| compound | symmetry | case | theory | calculated band gap [eV] |
|---|---|---|---|---|
| InSb4Te7 | P-3m1 | - | HSEsol | 0.00 |
| rhombohedral Lu2CCl2 | R-3m | -1% uniaxial strain along [1-100] | HSE06+D3(BJ) | 1.66 |